First-principles data

formula; space group; case; method; remark; result; experiment
C15 yttrium dialuminide; -; (111) facet; r2SCAN meta-GGA; -; surface energy 1.39 J/m2; -
zinc selenide; -; -; r2SCAN+rVV10; -; "electrons' distance to the next band at their edge 4.43 eV; holes' least distance to the next band, among the states near their edge 0.00 eV; hole mass in the lightest direction 0.64 mₑ; hole mass in the heaviest direction 0.64 mₑ; distance from the holes' edge to the other spin's 0.00 eV; holes' distance to the next band at their edge 0.00 eV"; hole mass = 0.6 m_e (zincblende)
Cd2Sn2SbP3; C2; -; r2SCAN+rVV10; -; "density 5.16 g/cm³; energy above competing phases 25 meV/atom; cohesive energy 2.99 eV/atom"; -
TeSeO4; Ima2; (10-1) surface; r2SCAN meta-GGA; -; surface energy 0.40 J/m2; -
N5Zr8; C2/m; (31-1) facet; r2SCAN meta-GGA; -; work function 2.94 eV; -
Al2GeMgN4; Pmn2_1; (010) facet; r2SCAN meta-GGA; about 0.5 eV less on a face of like energy; "semilocal ionisation energy 5.84 eV; semilocal electron affinity 1.73 eV"; -
Ag2GeHgSeTe3; Cm; -; HSE06+D3; -; net moment 0.00 μB/atom; -
BrK2N3; P4/mbm; (212) facet; r2SCAN meta-GGA; -; surface energy 0.23 J/m2; -
pseudowollastonite-type strontium metasilicate; -; -; HSE06 hybrid DFT; -; calculated least direct gap 6.48 eV; -
ZnSb2Te4; R-3m; -; r2SCAN+rVV10; -; calculated band gap of a free layer 0.42 eV; -
titanyl sulfate; Pnma; -; r2SCAN meta-GGA; -; net moment 0.00 μB/atom; -
olivine-type beryllium aluminate; -; face: (1 0 0); a search for surface states (r2SCAN); -; "calculated part of the gap that surface states fill 2.92 eV; calculated reach of filled surface states into the gap 0.52 eV; calculated reach of empty surface states into the gap 2.39 eV"; -
LiBiTe2; R-3m; -; HSE06 hybrid DFT; -; calculated band gap 1.59 eV; -
InTa7O19; P-6c2; -; DD-r2SCANH with spin-orbit coupling; -; excess of the least direct gap over the band gap by DD-r2SCANH 0.00 eV; -
Al2Hf; Fd-3m; -; r2SCAN meta-GGA; -; energy of formation -0.51 eV/atom; -
NiPTa; Pnma; (210) facet; the study of adsorption in HSE06 (starting from r2SCAN's structures); -; "adsorption energy of COOH by HSE06 -1.53 eV; adsorption energy of COOH less that of HCOO by HSE06 1.043 eV; adsorption energy of HCOO by HSE06 -2.57 eV"; -